t-hafnium oxide, (100) facet, slab thickness = 10.8 Å | DFT-r2SCAN | CBM depth below vacuum 1.83 eV [lab value: HfO2 (phase not stated): electron affinity 2.5 eV]
ordered AlSe0.5S0.5, neutral Vac_S defect in a sheet, periodic cell with 36 atoms | DFT-HSE06 | CBM depth below vacuum 4.15 eV
antimony selenide (space group Pnma), atomically thin sheet, 1-layer-thick film | DFT-HSE06 | CBM depth below vacuum 4.21 eV [lab value: Sb2Se3 (Pnma): electron affinity 4.15 eV]
Zr4CAs4 (space group I4/mmm), (100) facet, slab thickness = 9.3 Å | DFT-PBE | CBM depth below vacuum 4.17 eV
ordered SnSe1.25S0.75 (space group Cm), atomically thin sheet, 2 monolayers | vdW-DF2 (remark: doubtful) | CBM depth below vacuum 5.59 eV
ordered In0.5Ga0.5S (space group Pmn21), (100) facet, slab thickness = 9.4 Å | DFT-PBE | CBM depth below vacuum 4.40 eV
CrSiTe3 (space group R-3), sheet, 2 layers | rev-vdW-DF2 | CBM depth below vacuum 4.73 eV
rutile zinc fluoride (space group P42/mnm), (110) facet, slab thickness = 10.2 Å | PBE0@PBE | CBM depth below vacuum 4.10 eV
Ge5Si2C (space group P3m1), (11-20) facet, slab thickness = 9.4 Å | DFT (LDA) | CBM depth below vacuum 4.67 eV
Sb4SSe2Te3 (space group Cm), sheet, 1 layer | PBE+D3(BJ) (remark: doubtful) | CBM depth below vacuum 4.22 eV
InGaSSe (space group R3m), atomically thin sheet, 3 monolayers | HSE06@PBE | CBM depth below vacuum 4.47 eV
orthorhombic perovskite sodium zinc fluoride, (001) facet, slab thickness = 5.4 Å | HSE06@PBE | CBM depth below vacuum 2.85 eV
Sn2BiNbO6 (space group R3), atomically thin sheet, 2 monolayers | MS2 (remark: doubtful) | CBM depth below vacuum 3.28 eV
Sn4Se3S5 (space group Cm), sheet, 2 layers | PBE+D3(BJ) (remark: doubtful) | CBM depth below vacuum 5.35 eV
hafnium germanate (space group Cmmm), (100) facet, slab thickness = 13.1 Å | HSE06@PBE | CBM depth below vacuum 6.26 eV
alpha-PbO2-type GeO2 (space group Pbcn), (100) surface, 4.4 Å film | HSE06@PBE | CBM depth below vacuum 5.62 eV
Hf2PS2Cl, atomically thin sheet | r2SCAN+rVV10 (remark: doubtful) | CBM depth below vacuum 5.10 eV
delafossite LaCuO2 (space group R-3m), (11-20) facet, slab thickness = 5.8 Å | DFT-r2SCAN | CBM depth below vacuum 1.38 eV
BaSnS2 (space group P21/c), (010) surface, 12.1 Å film | DFT-PBEsol | CBM depth below vacuum 2.05 eV
HfSSe (space group P3m1), atomically thin sheet, 2 monolayers | DFT-PBE (remark: doubtful) | CBM depth below vacuum 5.10 eV
wurtzite magnesium telluride, (10-10) facet, slab thickness = 4.0 Å | HSE06@PBE | CBM depth below vacuum 2.65 eV
PbSnSTe (space group R3m), (11-20) facet, slab thickness = 8.8 Å | DFT-PBE | CBM depth below vacuum 3.59 eV
HgZnSSe (space group P3m1), (11-20) surface, 6.0 Å film | DFT-PBE | CBM depth below vacuum 4.07 eV
InGa2P2As (space group Imm2), (010) facet, slab thickness = 4.0 Å | PBEsol+D3(BJ) | CBM depth below vacuum 3.77 eV